NbCoAl (Cmcm) by r2SCAN -> maximum atomic magnetic moment μ_max 1.56 μ_B, volume magnetization μ0M 0.49 T, spin polarization ratio at the Fermi energy (absolute value) 19 %, ferromagnetic stabilization energy relative to the lowest competing magnetic order 13 meV per magnetic atom
CoO₂ (cobalt dioxide) (I4₁/amd, No. 141) by r²SCAN+U -> maximum atomic magnetic moment μ_max 1.01 μ_B, volume magnetization μ0M 0.00 T, ferromagnetic stabilization energy relative to the lowest competing magnetic order -7 meV per magnetic atom
Sr₅CuIr₄O₁₈ (P1, No. 1) by r2SCAN -> maximum atomic magnetic moment μ_max 0.94 μ_B, volume magnetization μ0M 0.00 T
Y₁₁MnGa₂₀O₄₈ (C2, No. 5) by r²SCANh (remark: the magnetic order is undecided) -> maximum atomic magnetic moment μ_max 3.49 μ_B, volume magnetization μ0M 0.05 T
Ni₁₆Si₇PoO₃₂ (R3m, No. 160) by r²SCAN+U (remark: the magnetic order is undecided) -> maximum atomic magnetic moment μ_max 1.69 μ_B, volume magnetization μ0M 0.26 T, ferromagnetic stabilization energy relative to the lowest competing magnetic order -4 meV per magnetic atom
Ti₇AlBi₂O₂ (I4/mmm, No. 139) by r2SCAN -> maximum atomic magnetic moment μ_max 0.85 μ_B, volume magnetization μ0M 0.00 T, spin polarization ratio at the Fermi energy (absolute value) 0.00 %
Ni3Pt8Cu (C2/m) by r2SCAN -> maximum atomic magnetic moment μ_max 1.10 μ_B, volume magnetization μ0M 0.36 T, spin polarization ratio at the Fermi energy (absolute value) 42 %, ferromagnetic stabilization energy relative to the lowest competing magnetic order 16 meV per magnetic atom
LuTi5Pt5AuGe6 (R3m) by r2SCAN -> maximum atomic magnetic moment μ_max 0.83 μ_B, volume magnetization μ0M 0.00 T, spin polarization ratio at the Fermi energy (absolute value) 0.00 %, ferromagnetic stabilization energy relative to the lowest competing magnetic order -20 meV per magnetic atom
CuAl5O9 (P-3) by HSE06 (remark: the magnetic order is undecided) -> maximum atomic magnetic moment μ_max 1.12 μ_B, volume magnetization μ0M 0.18 T, ferromagnetic stabilization energy relative to the lowest competing magnetic order 0.0 meV per magnetic atom
K₃MoO₅ (P4/nmm, No. 129) by HSE06 -> maximum atomic magnetic moment μ_max 0.91 μ_B, volume magnetization μ0M 0.00 T, ferromagnetic stabilization energy relative to the lowest competing magnetic order -2 meV per magnetic atom
Cu₁₅O₁₄(O₂) (P-1, No. 2) by r²SCAN+U+rVV10 -> maximum atomic magnetic moment μ_max 0.65 μ_B, volume magnetization μ0M 0.00 T, ferromagnetic stabilization energy relative to the lowest competing magnetic order -56 meV per magnetic atom
Ni3IrPt2 (C2/m) by r2SCAN -> maximum atomic magnetic moment μ_max 1.01 μ_B, volume magnetization μ0M 0.50 T, spin polarization ratio at the Fermi energy (absolute value) 39 %, ferromagnetic stabilization energy relative to the lowest competing magnetic order 44 meV per magnetic atom
Ag₃SiO₄ (R3c, No. 161) by HSE06 -> maximum atomic magnetic moment μ_max 0.16 μ_B, volume magnetization μ0M 0.11 T
datolite-type GdGeBO₅ by r2SCAN (remark: the magnetic order is undecided) -> maximum atomic magnetic moment μ_max 6.87 μ_B, volume magnetization μ0M 0.00 T, ferromagnetic stabilization energy relative to the lowest competing magnetic order 0.0 meV per magnetic atom
Rb₂V₄₀Sb₁₁Se₄Br₂ (Imm2, No. 44) by r²SCAN+rVV10 (remark: the magnetic order is undecided) -> maximum atomic magnetic moment μ_max 0.87 μ_B, volume magnetization μ0M 0.02 T, spin polarization ratio at the Fermi energy (absolute value) 12 %, ferromagnetic stabilization energy relative to the lowest competing magnetic order 0.0 meV per magnetic atom
Ag₁₁V₁₂O₃₆ (C2, No. 5) by r²SCAN+U (remark: the magnetic order is undecided) -> maximum atomic magnetic moment μ_max 0.35 μ_B, volume magnetization μ0M 0.01 T, spin polarization ratio at the Fermi energy (absolute value) 64 %, ferromagnetic stabilization energy relative to the lowest competing magnetic order -1 meV per magnetic atom